DFT results

crystal  symmetry  system  functional  remark  result
GeO2  P42/mnm  slip by [10-1] on (101), between atomic planes 0.74 Å apart  LDA on r2SCAN geometries  not checked against measurements  γ_us (normal and lateral relaxation) 3047 mJ/m²
cubic ZnSe  F4̄3m  slip by 1/2[11̄0] on the (111) plane, in the shuffle set, with 2×10²⁰ free holes per cm³  PBEsol on r2SCAN geometries  not checked against measurements  γ_us (normal and lateral relaxation) 706 mJ/m²
tetragonal WSi₂  I4/mmm  slip by 1/2[11̄1] on the (110) plane, between atomic planes 2.34 Å apart, under 3% tensile strain along the plane's normal, counting the work against that constant stress  RPBE on r2SCAN geometries  not checked against measurements  γ_us (normal and lateral relaxation) 1501 mJ/m²
cubic V  Im3̄m  shear displacement by [001] across the (100) plane  RPBE on r2SCAN geometries  not checked against measurements  γ_us (normal relaxation only) 2018 mJ/m²
ZnTe  F-43m  slip by 1/2[1-10] on (111), in the shuffle set  r²SCAN  not checked against measurements  γ_us (normal relaxation only) 772 mJ/m²; fractional slip displacement at the energy maximum, relaxed only along the plane normal 0.5; ideal shear strength (atoms relaxed only normal to the slip plane) 6.04 GPa
cubic W  Im3̄m  shear displacement by [001] across the (110) plane  LDA on r2SCAN geometries  not checked against measurements  γ_us (normal relaxation only) 3431 mJ/m²
cubic Si  Fd3̄m  slip by 1/2[11̄0] on the (111) plane, in the shuffle set, with 2×10²⁰ free electrons per cm³  r²SCAN  not checked against measurements  γ_us (normal and lateral relaxation) 1707 mJ/m²; position of the unstable stacking fault as a fraction of the slip vector (normal and lateral relaxation) 0.5
MgO  Fm-3m  slip by 1/2[1-10] on (110), under 3% tensile strain along the plane's normal, counting the work against that constant stress  LDA on r2SCAN geometries  not checked against measurements  γ_us (normal relaxation only) 839 mJ/m²
AlSb  F-43m  slip by 1/2[1-10] on (111), in the shuffle set, with 10×10²⁰ free holes per cm³  HSE06 on r2SCAN geometries  not checked against measurements  γ_us (normal and lateral relaxation) 870 mJ/m²
hexagonal Ti  P6₃/mmc  slip by 1/3[1̄1̄23] on the (112̄2) plane  PBEsol on r2SCAN geometries  not checked against measurements  γ_us (normal and lateral relaxation) 830 mJ/m²
hexagonal BeO  P6₃mc  slip by 1/3[1̄21̄0] on the (101̄0) plane, between atomic planes 1.55 Å apart  PBEsol on r2SCAN geometries  not checked against measurements  γ_us (normal and lateral relaxation) 2432 mJ/m²
Ir3Ta  Pm-3m  slip by 1/2[1-10] on (111), between atomic planes 2.25 Å apart  PBEsol on r2SCAN geometries  not checked against measurements  γ_us (normal and lateral relaxation) 1450 mJ/m²
cubic BN  F4̄3m  slip by 1/6[112̄] on the (111) plane, in the glide set  LDA on r2SCAN geometries  not checked against measurements  γ_us (normal relaxation only) 3775 mJ/m²; generalized stacking fault energy (GSFE) at the end of the slip path, relaxed only normal to the fault plane 191 mJ/m²
cubic GaP  F4̄3m  slip by 1/2[11̄0] on the (111) plane, in the shuffle set  LDA on r2SCAN geometries  not checked against measurements  γ_us (normal relaxation only) 1435 mJ/m²
cubic C  Fd3̄m  slip by 1/2[11̄0] on the (111) plane, in the shuffle set, with 10×10²⁰ free holes per cm³  PBEsol on r2SCAN geometries  not checked against measurements  γ_us (normal relaxation only) 9487 mJ/m²
CdTe  F-43m  slip by 1/2[1-10] on (111), in the shuffle set, under 3% compressive strain along the plane's normal, counting the work against that constant stress  PBEsol on r2SCAN geometries  not checked against measurements  γ_us (normal and lateral relaxation) 323 mJ/m²
cubic CdSe  F4̄3m  slip by 1/2[11̄0] on the (110) plane  HSE06 on r2SCAN geometries  not checked against measurements  γ_us (normal relaxation only) 654 mJ/m²
cubic ZnS  F4̄3m  slip by 1/6[112̄] on the (111) plane, in the glide set, with 10×10²⁰ free holes per cm³  LDA on r2SCAN geometries  not checked against measurements  γ_us (normal relaxation only) 818 mJ/m²; generalized stacking fault energy (GSFE) at the end of the slip path, relaxed only normal to the fault plane 17.9 mJ/m²
hexagonal Ge  P6₃/mmc  slip by 1/3[1̄1̄23] on the (112̄2) plane, between atomic planes 1.28 Å apart  HSE06 on r2SCAN geometries  not checked against measurements; the cell has little or no gap  γ_us (normal relaxation only) 2029 mJ/m²
cubic TaC  Fm3̄m  slip by 1/6[1̄1̄2] on the (111) plane  PBEsol on r2SCAN geometries  not checked against measurements  γ_us (normal relaxation only) 1735 mJ/m²; generalized stacking fault energy (GSFE) at the end of the slip path, relaxed only normal to the fault plane 651 mJ/m²
cubic InP  F4̄3m  slip by 1/2[11̄0] on the (111) plane, in the shuffle set, under 3% tensile strain along the plane's normal, counting the work against that constant stress  LDA on r2SCAN geometries  not checked against measurements  γ_us (normal relaxation only) 951 mJ/m²
cubic CuPd  Pm3̄m  slip by 1/2[11̄1] on the (110) plane  r²SCAN  not checked against measurements  γ_us (normal relaxation only) 454 mJ/m²; fractional slip displacement at the energy maximum, relaxed only along the plane normal 0.54; ideal shear strength (atoms relaxed only normal to the slip plane) 5.26 GPa; generalized stacking fault energy (GSFE) at the end of the slip path, relaxed only normal to the fault plane 162 mJ/m²
cubic RhAl  Pm3̄m  shear displacement by [001] across the (110) plane  r²SCAN  not checked against measurements  γ_us (normal relaxation only) 1561 mJ/m²; fractional slip displacement at the energy maximum, relaxed only along the plane normal 0.5; ideal shear strength (atoms relaxed only normal to the slip plane) 16.63 GPa
SiC  P63mc  slip by 1/3[-1-123] on (11-22), between atomic planes 0.99 Å apart  HSE06 on r2SCAN geometries  not checked against measurements  γ_us (normal relaxation only) 5430 mJ/m²